cubic GaAs, substitutional manganese impurity at the gallium site (Mn$_{\mathrm{Ga}}$), charge -1, spin 5/2, about Td symmetry, nucleus: As with 3 Ga at 2.42 Å and 1 Mn at 2.51 Å, 2.51 Å from the atom with the most spin, mean of 4 alike by PBEsol on HSE06 geometries → quadrupole coupling eQVzz/h of ⁷⁵As -81.1 MHz, net spin on the atom (in its Voronoi cell) 0.038 electrons